RuO4 adsorbed on amorphous SiO2 with 4.1 OH per nm², coverage 0.69 per nm², intact by r2SCAN+rVV10 (remark: one small patch, and a learned potential made the glass; the surface is metastable, as it has a lower form) → shortest nonbonded distance from adsorbate Ru to surface O 3.25 Å, largest change in Ru-O bond length on adsorption 0.010 Å